We ran r²SCAN on Sc2Ga3N5 (space group Imm2) (on the lattice of Sc2Al3N5) and found that its lowest ω_opt(Γ) (< 0 if imaginary) is 120.1 1/cm, its direction-averaged optical dielectric constant is 5.845 and its mean long-wavelength refractive index is 2.417.